Calculated properties

Ta3S4 (P-3m1, No. 164)
functional: r²SCAN+rVV10
exfoliation energy: 24.9 meV/Å^2
exfoliation energy excluding the vdW contribution: 3 meV/Å^2

Na4Sn3GeP4 (R3m)
functional: r²SCAN+rVV10
exfoliation energy: 68.9 meV/Å^2
exfoliation energy excluding the vdW contribution: 55.1 meV/Å^2

H6Si4O5 (P321)
functional: r²SCAN+D4
exfoliation energy: 7.2 meV/Å^2

TiS5 (Cmcm, No. 63)
functional: r²SCAN+D4
exfoliation energy: 15.7 meV/Å^2

Co2O3 (I-4m2)
functional: r²SCAN+U+rVV10
exfoliation energy: 32.0 meV/Å^2

MnF2 (manganese(II) fluoride) (P-3m1, No. 164)
functional: r²SCAN+rVV10
exfoliation energy: 27.3 meV/Å^2

Ta2Mo7S2 (I4/mmm)
functional: r²SCAN+rVV10
exfoliation energy: 40.3 meV/Å^2
exfoliation energy excluding the vdW contribution: 10.5 meV/Å^2

MnRhBi3 (Cmmm, No. 65)
functional: r²SCAN+rVV10
exfoliation energy: 33.0 meV/Å^2
exfoliation energy excluding the vdW contribution: 13.8 meV/Å^2

CrOF (Pmmn, No. 59)
functional: r²SCAN+U+rVV10
exfoliation energy: 26.7 meV/Å^2

orthorhombic tungsten ditelluride
functional: r²SCAN+rVV10
exfoliation energy: 20.8 meV/Å^2
exfoliation energy excluding the vdW contribution: 3.6 meV/Å^2

Al2Cr2Te5 (P6_3/mmc, No. 194)
functional: r²SCAN+rVV10
exfoliation energy: 15.2 meV/Å^2

NiPdTe3 (P63mc)
functional: r²SCAN+rVV10
exfoliation energy: 42.9 meV/Å^2
exfoliation energy excluding the vdW contribution: 20.7 meV/Å^2